[r2SCAN+rVV10] dysprosium(III) chloride (DyCl₃) (Cmcm), at 300 K: frequency below which heat is carried in 100 nm grains (50%) = 55 cm-1, frequency below which heat is carried in 100 nm grains (90%) = 145 cm-1
[r2SCAN+U] CaVF₅ (C2/c): formation energy = -3.65 eV per atom
[r²SCAN] kiddcreekite (Cu₆SnWS₈): rms displacement along one axis at 0 K (Cu) = 0.051 Å, rms displacement along one axis at 0 K (Sn) = 0.038 Å, rms displacement along one axis at 0 K (W) = 0.031 Å, rms displacement along one axis at 0 K (S) = 0.050 Å
[r²SCAN] tetragonal zirconium oxysulfide (P4/nmm): strongest infrared line = 378 cm-1, strongest infrared line's intensity = 1279 km/mol, total infrared intensity = 3110 km/mol, highest polar longitudinal frequency = 642 cm-1